Simulation summary

bare monoclinic HfO2(-111), ordered monolayer of the phosphonic acid C6H7O3P (R-PO(OH)2 → RPO3H* + H*, R = phenyl, H* on a surface anion), 4.58 molecules per nm², 2 per cell; rev-vdW-DF2 (remark: not checked against measurements; a proton has passed between the heads, so the equation gives their average form); average reaction energy per adsorbate (uncoated surface and gas as reference, negative = favourable): -2.84 eV; area-normalized reaction energy with respect to the uncoated substrate and the vapor (negative values favorable): -13.0 eV/nm²
gas-phase reaction YI2 → YI + I; a collision-limit estimate on r²SCAN-D4//PBE0-D3(BJ) (remark: not checked against measurements); log10 of an upper bound on the high-pressure rate constant in s⁻¹ at 200 °C: -24.6; log10 of an upper bound on the high-pressure rate constant in s⁻¹ at 300 °C: -17.7; log10 of an upper bound on the high-pressure rate constant in s⁻¹ at 400 °C: -12.9